PBEsol+DMFT run on Ti4AlGaO2 (P-3m1), 2 + 2 superlattice finished: largest long-lived d-shell local moment in the paramagnetic state = 0.196 μ_B, largest instantaneous d-electron local moment = 1.605 μ_B, quasiparticle mass enhancement factor m*/m_b = 1.264
PBEsol+DMFT run on FeSrO2 (No. 63) finished: largest long-lived d-shell local moment in the paramagnetic state = 3.820 μ_B, largest instantaneous d-electron local moment = 3.858 μ_B
PBEsol+DMFT run on HfZrNi4Si4 (Cmme), 2 + 2 superlattice finished: largest long-lived d-shell local moment in the paramagnetic state = 0.052 μ_B, largest instantaneous d-electron local moment = 0.962 μ_B, quasiparticle mass enhancement factor m*/m_b = 1.133
PBEsol+DMFT run on Ni3Pt4Mn (No. 139) finished: largest long-lived d-shell local moment in the paramagnetic state = 3.678 μ_B, largest instantaneous d-electron local moment = 3.833 μ_B
PBEsol+DMFT run on Ca2Mn2SbAsH2 (P21/m), 2 + 2 superlattice (remark: not the ground state) finished: largest long-lived d-shell local moment in the paramagnetic state = 2.659 μ_B, largest instantaneous d-electron local moment = 3.061 μ_B
PBEsol+DMFT run on TaNbFe4Pt2 (P4/mmm), 2 + 2 superlattice finished: largest long-lived d-shell local moment in the paramagnetic state = 0.878 μ_B, largest instantaneous d-electron local moment = 1.970 μ_B, quasiparticle mass enhancement factor m*/m_b = 2.004
PBEsol+DMFT run on Ni3PtCo2 (No. 156) finished: largest long-lived d-shell local moment in the paramagnetic state = 1.220 μ_B, largest instantaneous d-electron local moment = 1.752 μ_B, quasiparticle mass enhancement factor m*/m_b = 2.819
PBEsol+DMFT run on PtIrCo4Ti2 (No. 123), 1:1 superlattice finished: largest long-lived d-shell local moment in the paramagnetic state = 0.292 μ_B, largest instantaneous d-electron local moment = 1.597 μ_B, quasiparticle mass enhancement factor m*/m_b = 1.470
PBEsol+DMFT run on AgNiCo4 (No. 38) finished: largest long-lived d-shell local moment in the paramagnetic state = 1.421 μ_B, largest instantaneous d-electron local moment = 1.790 μ_B, quasiparticle mass enhancement factor m*/m_b = 3.384
PBEsol+DMFT run on CuPdTi2Hf2 (No. 35), 2:2 superlattice finished: largest long-lived d-shell local moment in the paramagnetic state = 0.112 μ_B, largest instantaneous d-electron local moment = 1.660 μ_B, quasiparticle mass enhancement factor m*/m_b = 1.093
PBEsol+DMFT run on MoSi (No. 62) finished: largest long-lived d-shell local moment in the paramagnetic state = 0.022 μ_B, largest instantaneous d-electron local moment = 1.757 μ_B, quasiparticle mass enhancement factor m*/m_b = 1.120
PBEsol+DMFT run on CoNbTa (No. 127), 1:1 superlattice finished: largest long-lived d-shell local moment in the paramagnetic state = 0.088 μ_B, largest instantaneous d-electron local moment = 1.739 μ_B, quasiparticle mass enhancement factor m*/m_b = 1.121